Computed values

DFT (r2SCAN) run on V2CrSi (space group Ama2) finished: E_form = -0.44 eV per atom
r2SCAN+rVV10 run on cesium indium bromide Cs₄InBr₇ (space group C2) finished: E_form = -1.68 eV per atom
r2SCAN+rVV10 run on HIRb₂S (space group P2₁/m) finished: E_form = -1.23 eV per atom
DFT (r2SCAN) run on A15 AuTi₃ finished: E_form = -0.39 eV per atom
DFT (r2SCAN) run on tungsten silicide W₂Si (space group Fddd) finished: E_form = -0.16 eV per atom
DFT (r2SCAN) run on La2ScZn (space group Imm2) finished: E_form = -0.15 eV per atom
DFT (r2SCAN) run on Sr-Pd-Au-Al compound SrPdAuAl₂ (space group P4/nmm) finished: E_form = -0.76 eV per atom
DFT (r2SCAN) run on RaMnN2 (space group Cmce) finished: E_form = -0.72 eV per atom
DFT (r2SCAN) run on lithium oxide Li₂O₂ (space group Cmce) finished: E_form = -1.47 eV per atom [measured: Li2O2 (P63/mmc): formation enthalpy = -151.7 kcal/mol (298 K)]
DFT (r2SCAN) run on Cu-Au-Zn compound Cu₂AuZn₂ (space group P4/mbm) finished: E_form = -0.08 eV per atom
DFT (r2SCAN) run on Li2(SH)(SeH) (space group Pmc21) finished: E_form = -0.80 eV per atom
DFT (r2SCAN) run on cesium cadmium zinc fluoride Cs₂CdZn₃F₁₂ (space group R3̄m) finished: E_form = -2.44 eV per atom
DFT (r2SCAN) run on Fe-Co-Ga compound FeCo₅Ga₂ (space group I4/mmm) finished: E_form = -0.13 eV per atom
DFT (r2SCAN) run on RaNb2O6 (space group P21/c) finished: E_form = -3.08 eV per atom
DFT (r2SCAN) run on COs₂Si₂Th₂ (space group C2/m) finished: E_form = -0.72 eV per atom
r2SCAN+rVV10 run on K₂S₃Sb₂Te (space group P1) finished: E_form = -0.78 eV per atom